Computed values

NbScLiNa3N4 [Pm] by GGA-PBEsol → average distance from Li to its 7 nearest neighbors 2.512 angstrom, average distance from Na to its 7 nearest neighbors 2.822 angstrom